DFT results

LaZn2PN4 [I-42m] was studied in r2SCAN meta-GGA, where its max. phonon frequency equals 954 cm-1, its highest Γ-point LO phonon wavenumber equals 954 cm-1, its mean phonon frequency equals 403 cm-1, its first-moment Debye temperature equals 774 K, its largest gap in the vibrational density of states (VDOS) equals 193 cm-1 and its zero-point energy equals 75.0 meV/atom. ordered Mg0.5Hg0.5O [R-3m] was studied in r2SCAN meta-GGA, where its max. phonon frequency equals 754 cm-1, its highest Γ-point LO phonon wavenumber equals 744 cm-1, its mean phonon frequency equals 320 cm-1, its first-moment Debye temperature equals 615 K, its largest gap in the vibrational density of states (VDOS) equals 130 cm-1 and its zero-point energy equals 59.6 meV/atom.